| Crystal | Space group | Case | Method | Result |
|---|---|---|---|---|
| B1 Co6 Hf1 Zr1 | P4mm | - | vdW-DF-cx | N(E) within ~0.2 eV of E_F 0.813 states/eV per atom; degree of spin polarisation around E_F -50.86 %; maximum spin magnetic moment on a single atom 0.635 μB |
| Ba1 Nb3 O6 | R3m | +1% uniaxial strain along [0001], other dimensions held | DFT-PBE | N(E) within ~0.2 eV of E_F 0.349 states/eV per atom |
| Al2 As1 Ga2 N3 | Pm | - | DFT (LDA) | N(E) within ~0.2 eV of E_F 0.046 states/eV per atom |
| Ru2NiSi6 | Immm | - | optB88-vdW | N(E) within ~0.2 eV of E_F 0.356 states/eV per atom |
| Pt2 Si2 Th1 | P4/nmm | -3% biaxial strain in the (001) plane | optB86b-vdW | N(E) within ~0.2 eV of E_F 0.380 states/eV per atom; strain energy 21.94 meV per atom; average in-plane stress (σ_xx + σ_yy)/2 (tensile > 0) -5.653 GPa |
| Mg2ScPO2 | I4/mmm | - | DFT-PBE | N(E) within ~0.2 eV of E_F 0.018 states/eV per atom |
| HfTaAlC | P-3m1 | +2.4% uniaxial strain along [0001] | SCAN | N(E) within ~0.2 eV of E_F 0.318 states/eV per atom |
| Ni2SeTe | - | sheet, +1.2% uniaxial strain along a shortest lattice vector | DFT-PBEsol | N(E) within ~0.2 eV of E_F 0.892 states/eV per atom; strain energy 0.407 meV per atom; uniaxial stress (tension positive) 0.513 N/m |
| Nb3Ir | Pm-3n | - | DFT (LDA) | N(E) within ~0.2 eV of E_F 0.704 states/eV per atom |
| Pt2Pd2Si3Ge | Pm | - | PBEsol+SOC | N(E) within ~0.2 eV of E_F 0.282 states/eV per atom |
| C1 N2 Nb1 Ta2 | P-6m2 | - | DFT-PBEsol | N(E) within ~0.2 eV of E_F 0.398 states/eV per atom; free-carrier plasma energy averaged over all directions 3.970 eV; ħω_p,ab 4.617 eV; Drude plasma frequency for light polarized along c 2.159 eV; ⟨ρλ⟩ (orientational average) 13.70 10⁻¹⁶ Ω m²; in-plane ρ_0 × λ (⊥ c) 10.48 10⁻¹⁶ Ω m² |
| Au4 S4 Ti1 | I-42m | - | DFT-PBE | N(E) within ~0.2 eV of E_F 0.046 states/eV per atom |